Computed values

| Crystal | System | Functional | Remark | Result |
|---|---|---|---|---|
| diamond cubic Si | C_i–C_i pair, charge -1, C2h symmetry, local vibrational mode: the 3rd highest of 5 | r2SCAN | - | harmonic wavenumber ν̃ 776 cm^-1; ω_harm (64-site cell, 1 k-point) 748 cm^-1; wavenumber ν̃ in the harmonic approximation with both defect C atoms labelled with C-13 instead of C-12 754 cm^-1; harmonic wavenumber for ²⁸Si → ³⁰Si substitution at a site 1.79 Å from the C atom of the defect 771 cm^-1 |
| α-cristobalite SiO2(101) with 4.9 single silanols per nm² | band of the Si-O stretch of OH bonded to Si (mixed with the bend of OH bonded to Si; motion of the slab's own bonds; the lower in wavenumber of 2 such; one mode per cell) at the reacting site after the step Hf-O-H* + ZrCl4 → Hf-O-ZrCl3* + HCl (earlier: HfCl4 binds at O-H and loses Cl as HCl, then H2O replaces the grafted group's Cl with OH, releasing HCl (three times)), 1.6 nm² cell | r2SCAN+rVV10 | such values missed their lab check in r2SCAN+rVV10; the product may have lower forms | band position (harmonic approximation) 913 cm^-1 |